DFT-r2SCAN gives TaNbC2 (P63/mmc) a decomposition energy (negative if stable) of -22 meV atom⁻¹.

DFT-r2SCAN predicts that ScPd3Ag (Cmmm) has a decomposition energy (negative if stable) of 28 meV atom⁻¹.

DFT-r2SCAN gives SrPtC3 (P6/mmm) a decomposition energy (negative if stable) of -20 meV atom⁻¹ and a DOS(EF) of 0.30 per eV per atom.

DFT-r2SCAN predicts that SnSbTe (P-3m1) has a decomposition energy (negative if stable) of 20 meV atom⁻¹ and a DOS(EF) of 0.11 per eV per atom.

DFT-r2SCAN predicts that ScHgRbTe3 (Cmcm) has a decomposition energy (negative if stable) of 19 meV atom⁻¹.

DFT-r2SCAN predicts that NaTaO2F2 (Pnc2) has a decomposition energy (negative if stable) of 46 meV atom⁻¹.

DFT-r2SCAN predicts that Chevrel phase Mo6InSe8 (R-3) has a decomposition energy (negative if stable) of 32 meV atom⁻¹ and a DOS(EF) of 0.63 per eV per atom.

r²SCAN+rVV10 predicts that Na3PSe2S2 (Fmm2) has a decomposition energy (negative if stable) of 0 meV atom⁻¹.